Calculated properties

Within DD-r2SCANH with spin-orbit coupling, beta-GaS is found to have a calculated band gap Eg of 2.83 eV. Experimentally, it has a band gap of 2.5 eV.
Within r2SCAN+rVV10, Sc3ZrN4 (Cmmm) is found to have a D_calc of 5.11 g/cm³, a decomposition energy ΔEd (compound minus competing phases) of -1 meV per atom, a cohesive energy of the solid of 6.97 eV atom⁻¹ and a density of states at the Fermi level of 0.15 per eV per atom.